First-principles data

Q: What does PET-OMAD-S (machine-learned potential) give for Cu2Ga3 (space group P-3m1) (+2.25% strain applied along the [0001] axis)?
A: The volume per atom is 15 A^3/atom.

Q: What does BEEF-vdW give for Ta5Pt (space group Cmmm)?
A: The density of states N(E) averaged over approximately EF ± 0.2 eV is 0.822 states/eV per atom.